## rhombohedral Y6ScGaN8 [R-3m], Si incorporated on the N sublattice (Si_N) (site 2 of 4), 1 out of 24
r2SCAN results
energy of substitution: 6.63 eV

## monoclinic InGa2Al3Sb6 [Pm], Pb incorporated on the Ga sublattice (Pb_Ga) (site 1 of 2), 1 out of 8
SG4 results
remark: doubtful: it includes the strain energy of another functional's geometry
energy of substitution: 1.09 eV

## tetragonal ZrVRh6 [P4/mmm], W incorporated on the vanadium sublattice (W_V), 1 out of 4
HSE06 results
energy of substitution: 0.28 eV

## orthorhombic Cd3STe2 [Imm2], P incorporated on the S sublattice (P_S), 1 out of 5
PBEsol results
energy of substitution: 1.90 eV

## orthorhombic KNaPdSe2 [Cmc21], Ag incorporated on the Pd sublattice (Ag_Pd), 1 out of 6
r2SCAN+rVV10 results
energy of substitution: 0.98 eV

## LaNiAl [P21/c], Sn substituting for Al, 1 in 8
MS-B86bl results
remark: doubtful: it includes the strain energy of another functional's geometry
energy of substitution: -0.50 eV

## ZrGe2N4 [R3m], Fe substituting for Ge (3-fold site), 1 in 8
PET-OMat-S (machine-learned potential) results
energy of substitution: 1.36 eV

## trigonal PdPt2NiGe2 [P3m1], Ir incorporated on the Pt sublattice (Ir_Pt) (next to 4 Ge, 3 Pd and 3 Pt), 1 out of 12
r2SCAN+SOC results
energy of substitution: 0.43 eV

## Pb5SSe4 [I4/m], Ge substituting for Pb (next to 2 S and 4 Se), 1 in 15
optB88-vdW results
remark: doubtful: it includes the strain energy of another functional's geometry
energy of substitution: 0.97 eV

## tetragonal Pd3Au4Bi [I4/mmm], Ag incorporated on the Pd sublattice (Ag_Pd) (next to 8 Au and 4 Pd), 1 out of 15
PBEsol results
energy of substitution: 0.04 eV

## Ba5V5O14 [P-3m1], Mo substituting for V (site 2 of 3), 1 in 5
PBEsol results
remark: doubtful
energy of substitution: 2.02 eV

## monoclinic Ga7PAs2Sb4 [Cm], Si incorporated on the As sublattice (Si_As) (site 2 of 2), 1 out of 6
r2SCAN+SOC results
remark: doubtful: it includes the strain energy of another functional's geometry
energy of substitution: 1.19 eV

## monoclinic Ti3C2N [C2/m], Hf incorporated on the Ti sublattice (Hf_Ti) (site 2 of 2), 1 out of 15
MACE-MPA-0 (machine-learned potential) results
energy of substitution: 0.10 eV

## cubic Mn2CoAl [F-43m], Ge incorporated on the Mn sublattice (Ge_Mn) (next to 4 Co and 4 Mn), 1 out of 16
r2SCAN results
energy of substitution: -0.21 eV

## tetragonal CaAgZnSi2 [I-4m2], Cd incorporated on the Ag sublattice (Cd_Ag), 1 out of 5
PET-OMat-S (machine-learned potential) results
energy of substitution: 0.51 eV

## TiCr2 [Fd-3m], Ca substituting for Ti, 1 in 8
PBEsol results
energy of substitution: 3.86 eV